DFT results

BiGaO3 (P21/c) was studied in r2SCAN+rVV10, where its me* equals 1.15 m0.

Within DFT-PBEsol, Y3Ni2Zn (No. 123) is found to have a formation enthalpy of -0.35 eV/atom.

Within DFT (LDA), Ti2FePtSb2 (No. 122) (remark: doubtful) is found to have a me* of 0.64 m0.

Within DFT-HSE06, the (100) surface of AcOBr (P4/nmm) (6.4 Å film) is found to have a calculated direct band gap of 4.329 eV.

Within MACE-MPA-0 (machine-learned potential), the (010) surface of CoGa2 (Fddd) (6.5 Å film) is found to have a surface formation energy of 1.33 J/m^2.

Within HSE03, AgCd2AlS4 (I-42m) is found to have a calculated electronic band gap of 2.26 eV.

Within r2SCAN+D3(BJ)-ATM, a neutral Sc vacancy defect (VSc) (site 1 of 5) in Y3Sc5N8 (No. 6) (32-atom supercell) (remark: doubtful: the moment doesn't fit the electron count, so bands are partly filled on this k-mesh) is found to have a total spin magnetic moment of the cell of 2.812 μ_B and a largest single-site spin moment (m_max) of 0.471 μ_B.

Within r2SCAN+SOC, N at the C position (NC) in LaCo3CuC (No. 191) (1 in every 6 substituted) is found to have a substitution energy E_sub of -0.16 eV.

HfZrVS6 (No. 146) was studied in r2SCAN+D3(BJ), where its calculated electronic band gap equals 0.00 eV.

A neutral Al vacancy defect (VAl) (12-fold site) in Ti2Co3Al3 (No. 99) (32-atom supercell) was studied in r2SCAN-L, where its D(E) averaged from about 0.4 eV below to about 0.4 eV above EF equals 0.690 states/eV per atom.

Within vdW-DF-cx, H at the O position (HO) (site 3 of 3) in thortveitite-type lutetium pyrosilicate (1 in every 28 substituted) is found to have a total spin magnetic moment of the cell of 1 μ_B and a largest single-site spin moment (m_max) of 0.334 μ_B.

A (10-10)-oriented surface of TaCrN (No. 157) (t_film = 13.1 Å) was studied in DFT-PBEsol, where its work function equals 4.04 eV.